Calculated properties

The (100) surface of Ni4Cu3Zn (I4/mmm) (9.9 Å film) was studied in r²SCAN (remark: doubtful: the cells may be in different spin or electronic states, so their differences needn't come from the stated change), where its work function Φ equals 4.98 eV.